Simulation summary

With GGA-PBEsol, we obtain for an NbOI2-type monolayer of NbOCl2 (at -2% strain along the halogen-bridged axis with the other axis held, in a form with no polar shift, on the polar form's lattice) (remark: not checked against measurements) an energy relative to the polar form of 37.27 meV per 8-atom cell.

With r2SCAN meta-GGA, we obtain for the NbOI2-type NbOBr2 monolayer (at -2% strain along the halogen-bridged axis with the other axis held, in a form with the cell's two metals shifted opposite ways, on the polar form's lattice) (remark: not checked against measurements) an energy relative to the polar form of 10.32 meV per 8-atom cell.

With r²SCAN+rVV10, we obtain for an NbOI2-type monolayer of NbOI2 (at -4% biaxial strain, in a form with no polar shift, on the polar form's lattice) (remark: not checked against measurements; it has no polar well) an energy relative to the polar form of 0.0 meV per 8-atom cell.